Calculations on the (101) surface of Ir4Al (I4/m) (9.7 Å film) with r²SCAN yield a surface energy of 2.91 J/m^2.

Calculations on the CaIrGa4(001) surface (Pmma, orthorhombic) (13.8 Å film) with PBEsol yield a surface energy of 1.07 J/m^2.

Calculations on the Zr2Sb(100) surface (I4/mmm, tetragonal) (4.1 Å film) with PBEsol yield a surface energy of 1.66 J/m^2.

Calculations on the (110) surface of MnP-type ZrTe (Pnma) (8.3 Å film) with PBEsol yield a surface energy of 1.30 J/m^2.

With PBEsol, we obtain for the cadmium monoxide(10-11) surface (P6_3/mmc, hexagonal) (8.2 Å film) a surface energy of 0.94 J/m^2. Experimentally, CdO (Fm-3m) has a mean surface energy of 0.5 J/m² (rough surface enthalpy from heat of dissolution of powder, heat of solution calorimetry).

Calculations on the Ti4RhAg(110) surface (P4/mmm, tetragonal) (8.5 Å film) with r²SCAN yield a surface energy of 2.12 J/m^2.

Calculations on the (010) surface of Co2V2O7 (C2/m) (12.7 Å film) with r²SCAN yield a surface energy of 0.64 J/m^2.

Calculations on the Ge2C(110) surface (I4_1/amd, tetragonal) (14.7 Å film) with r²SCAN yield a surface energy of 1.25 J/m^2.